Task: estimate the r²SCAN+D3(BJ) result for Nb2SSeTe2 (space group P3m1) (P3m1 order with 31% unlike pairs).
Answer: density of states within about 0.4 eV of the Fermi level 0.726 states/eV per atom and energy relative to the P3m1 order with 8% unlike pairs 0.415 meV/atom

Task: estimate the MACE-MPA-0 (machine-learned potential) result for BiSb$_3$S$_3$Te$_3$ (space group Pm, No. 6) (remark: doubtful: it includes the strain energy of another functional's geometry).
Answer: energy of formation -0.2 eV per atom